Simulation summary

## orthorhombic BaSrPdPt intermetallic (space group Amm2, no. 38)
r²SCAN results
size of the Sr NMR quadrupolar coupling C_Q: 29.1 MHz
Sr NQR frequency ν_NQR (highest line): 4.82 MHz

## orthorhombic La4Ru2Pd intermetallic (space group Fdd2, no. 43)
r²SCAN results
d_NN(La–Ru): 2.50 angstrom
d_NN(La–Pd): 2.97 angstrom

## La2MnCuN (space group P4/mmm)
r²SCAN results
main component V_zz of the EFG tensor at N: -0.20 ×10²¹ V/m²
asymmetry parameter of the electric field gradient at N: 0.00
size of the N NMR quadrupolar coupling C_Q: 0.101 MHz
N NQR frequency ν_NQR (highest line): 0.075 MHz

## CsSbSe2 (space group P21/c)
r²SCAN+rVV10 results
m_e*: 0.45 m₀

## La2Au3Al4Sn (space group P-4m2)
r²SCAN results
mean atomic volume: 21.4 Å³ per atom

## tetragonal actinium copper antimonide (AcCuSb2) (space group P4/nmm, no. 129)
r²SCAN+rVV10 results
absorption cross section per particle volume (C_abs/V) for a small sphere immersed in water, 400 to 700 nm: 11 μm²/μm³
absorption cross section per particle volume (C_abs/V) for a small sphere immersed in water, 700 to 1350 nm: 8.3 μm²/μm³

## rhombohedral thallium lead bromide (TlPbBr3) (space group R3c, no. 161)
r²SCAN+rVV10 results
electron DOS effective mass: 3.9 m₀
effective density of states at the conduction band edge at 300 K: 1.9e+20 cm⁻³
energy distance from the lowest conduction band to the next: 0.00 eV
effective mass of holes: 0.59 m₀
hole DOS effective mass: 0.57 m₀
effective density of states at the valence band edge at 300 K: 1.1e+19 cm⁻³

## monoclinic rubidium thallium rhodium oxide (Rb2Tl2RhO6) (space group C2/m, no. 12)
r²SCAN results
magnitude of the Rh spin magnetic moment with spin-orbit coupling: 0.54 μ_B
total m_s (with SOC): 0.99 μB per formula unit